Calculated properties

crystal, case, method, remark, result
ZnSe (F-43m) with In replacing 1.56% of the Zn atoms (3.4×10²⁰ cm⁻³), "ordered neutral dopants, r2SCAN lattice parameters of the pristine host, site symmetry -43m", r²SCAN, not checked against measurements, mean nearest-neighbor distance of In 2.636 Å; displacement of In from the lattice site 0.00 Å; mean nearest-neighbor distance of the replaced atom in the undoped host 2.454 Å
CdTe (F-43m) with In replacing 3.12% of the Cd atoms (4.5×10²⁰ cm⁻³), "charge-neutral periodic doping, cell fixed to the undoped r2SCAN+rVV10 lattice, dopant site symmetry -43m", r²SCAN, not checked against measurements, mean nearest-neighbor distance of In 2.930 Å; displacement of In from the lattice site 0.00 Å; magnetic moment per dopant 0.88 μB; mean nearest-neighbor distance of the replaced atom in the undoped host 2.822 Å